NbPt3Rh(001) (Cmcm) (7.7 Å film) was studied in HSE06 (remark: doubtful: it includes the strain energy of another functional's geometry), where its surface energy equals 2.49 J/m2.

Within vdW-DF3-opt1, RhSn2 (I4/mcm) is found to have a mean density of states in a window of roughly ±0.4 eV centred on EF of 0.387 states/eV per atom.

Within LDA, Al3Fe4GaIr4Mn4 (P-43m) is found to have a mean density of states in a window of roughly ±0.4 eV centred on EF of 1.066 states/eV per atom, an electron spin polarization in an energy window around EF of 18.71 % and a maximum local spin moment of 2.372 μB.

Within r²SCAN, an ultrathin sheet of Pt2S3Se (P2/m) (2 layers) is found to have an ionization potential (IP) of 5.75 eV.

La2Se5Sn(100) (Pbam) (4.0 Å film) was studied in GGA-PBEsol, where its ionization potential (IP) equals 5.97 eV.

Co6IrNi5 (Immm) was studied in r²SCAN, where its cell length a equals 3.559 Å, its unit-cell parameter b equals 7.243 Å, its unit-cell parameter c equals 10.28 Å, its theoretical density equals 10.51 g cm⁻³, its average nearest-neighbour interatomic distance equals 2.439 Å and its min. internuclear distance equals 2.418 Å.

Within PET-OMat-S (machine-learned potential), the Ta_{Ni}^0 defect (site 2 of 5) in Ni14TaZn (P4/mmm) (32-atom cell, from the pure elements) is found to have a defect formation enthalpy ΔHf of -1.16 eV.

Within GGA-PBEsol, the Mg_{Zr}^0 defect in Cu4MgZr (F-43m) (24-atom cell, from the pure elements) is found to have a defect formation enthalpy ΔHf of 0.07 eV.

CsRbPdH4 (I-4m2) was studied in HSE06, where its CBM effective mass equals 0.70 m_0.

Al3HfPd4 (R-3m) was studied in vdW-DF2 (remark: doubtful: it includes the strain energy of another functional's geometry), where its heat of formation equals -0.68 eV atom⁻¹.

Within LDA, the V_{Ag}^0 defect (site 3 of 3) in Ag6SnZn6 (C2/m) (26-atom cell, from the pure elements) (remark: doubtful: it includes the strain energy of another functional's geometry) is found to have a defect formation enthalpy ΔHf of 1.06 eV.

Within r²SCAN, the V_{Hf}^0 defect (site 1 of 2) in Hf2O9Pb3Sn (P3m1) (30-atom cell) (remark: doubtful: the moment doesn't fit the electron count, so bands are partly filled on this k-mesh) is found to have a computed largest energy gap near the Fermi level of 1.971 eV and a computed energy gap between occupied and unoccupied states of 0.000 eV.

CoNb2Si2 (C2/m) was studied in HSE06, where its mean density of states in a window of roughly ±0.4 eV centred on EF equals 0.356 states/eV per atom.

The Sn_{Bi} defect in AsBiSc2Zr2 (I4mm) (1 in 5) was studied in PET-OMat-S (machine-learned potential), where its substitution energy equals -0.29 eV.

Within GGA-PBEsol, Cu2MnRb2Te4(110) (C2/m) (7.6 Å film) is found to have a net magnetic moment μ of 0.33 μB per atom.

AsBa2OPZn2(010) (Cm) (10.1 Å film) was studied in GAM, where its ionization potential (IP) equals 3.72 eV.